DFT results

1. Ru (ruthenium) (space group P6_3/mmc), (0001) cleavage with Sn replacing Ru atoms at the fracture plane, 3.95 Sn atoms/nm² (1 per 4 primitive surface cells), charge-neutral supercell, cleaved between atomic layers 2.13 Å apart: r2SCAN+rVV10 on r2SCAN geometries (remark: not checked against measurements; r2SCAN probably overstates the clean faces' magnetism) change in unrelaxed cleavage energy per Sn atom with respect to the pristine crystal -2.01 eV, peak cohesive stress in unrelaxed cleavage, approximated by the stress at r2SCAN's peak-stress opening 35.3 GPa, relative change in cohesive strength vs. the pure crystal (estimated at the r2SCAN peak-stress separation) -16.0 %